Simulation summary

formula  symmetry  case  functional  remark  result
monoclinic zirconium(IV) oxide  P2₁/c  Sn incorporated on the Zr sublattice, total magnetization (μB): 0 for q = 0, 1 for q = -1  HISS + one-dimensional multiphonon theory with HSE06 coupling  one charge is never the lowest (negative U); from an extrapolated curve; near or past the s-wave limit, so it only shows fast capture; such values missed their lab check badly, and real capture can be far faster  electron-capture cross section of the 0 charge state at 300 K, direct multiphonon process 4.3e-14 cm²
antiferrodistortive strontium titanium trioxide  -  W incorporated on the Ti sublattice, total magnetization (μB): 0 for q = +2, 1 for q = +1  DD-r²SCAN + one-dimensional multiphonon theory with HSE06 coupling  depends on the cell's size; may include a distortion of the host itself; from an extrapolated curve; other routes probably dominate; near or past the s-wave limit, so it only shows fast capture; such values missed their lab check badly, and real capture can be far faster  electron-capture cross section of the +2 charge state at 300 K, direct multiphonon process 7.3e-14 cm²
zinc blende ZnSe  -  Se vacancy defect, total magnetization (μB): 0 for q = +2, 1 for q = +1  HSE06 + one-dimensional multiphonon theory  one charge is never the lowest (negative U); one vibration describes it poorly; such values missed their lab check badly, and real capture can be far faster  direct non-radiative multiphonon capture cross-section for holes at 300 K, defect initially in charge state +1 5e-20 cm²; direct non-radiative multiphonon capture cross-section for holes at 150 K, defect initially in charge state +1 1.3e-22 cm²; direct non-radiative multiphonon capture cross-section for holes at 450 K, defect initially in charge state +1 5e-19 cm²; hole capture coefficient Cp at 300 K by direct multiphonon capture, initial charge state +1 6e-13 cm³/s; apparent activation energy Eσ for hole capture at charge +1, from the cross-section near 300 K 0.17 eV
monoclinic HfO2  P21/c  Ti on Hf's site next to interstitial N, net spin 0 μB at charge -1 and 1 μB at charge -2, in a metastable form at charge -1  DD-r²SCAN + one-dimensional multiphonon theory with HSE06 coupling  one charge is never the lowest (negative U); depends on where the coupling is taken; such values missed their lab check badly, and real capture can be far faster  electron-capture cross section of the -1 charge state at 300 K, direct multiphonon process 1.5e-19 cm²
ZB gallium monoarsenide  -  pair made of an As-on-Ga antisite and a Ga vacancy defect, total magnetization (μB): 1 for q = 0, 0 for q = -1  r²SCAN + one-dimensional multiphonon theory with HSE06 coupling  depends on the cell's size; from an extrapolated curve; near or past the s-wave limit, so it only shows fast capture; such values missed their lab check badly, and real capture can be far faster  direct non-radiative multiphonon capture cross-section for holes at 300 K, defect initially in charge state -1 9.1e-14 cm²
3C-SiC  F-43m  Mg on Si's site, net spin 2 μB at charge 0 and 1 μB at charge -1  DD-r²SCAN + one-dimensional multiphonon theory with HSE06 coupling  the carrier changes its orbital on the way; from an extrapolated curve; other routes probably dominate; such values missed their lab check badly, and real capture can be far faster  direct non-radiative multiphonon capture cross-section for holes at 300 K, defect initially in charge state -1 1.4e-15 cm²
β-trisilicon tetranitride  -  pair made of O incorporated on the N sublattice and a N vacancy defect, at N sites with 3 Si neighbors (average 1.73 Å) and 3 Si neighbors (average 1.74 Å), spin moment 0 μB in the 0 charge state and 1 μB in the -1 charge state, with the -1 charge state in a metastable structure  HISS + one-dimensional multiphonon theory with HSE06 coupling  from an extrapolated curve; such values missed their lab check badly, and real capture can be far faster  electron-capture cross section of the 0 charge state at 300 K, direct multiphonon process 6.6e-17 cm²
hexagonal lanthanum sesquioxide  -  N incorporated on the O sublattice, total magnetization (μB): 2 for q = +3, 1 for q = +2  HSE06 + one-dimensional multiphonon theory  one charge is never the lowest (negative U); the host also self-traps holes; such values missed their lab check badly, and real capture can be far faster  direct non-radiative multiphonon capture cross-section for holes at 300 K, defect initially in charge state +2 5e-18 cm²; direct non-radiative multiphonon capture cross-section for holes at 150 K, defect initially in charge state +2 4.8e-19 cm²; direct non-radiative multiphonon capture cross-section for holes at 450 K, defect initially in charge state +2 1.4e-17 cm²; hole capture coefficient Cp at 300 K by direct multiphonon capture, initial charge state +2 3.9e-11 cm³/s; apparent activation energy Eσ for hole capture at charge +2, from the cross-section near 300 K 0.07 eV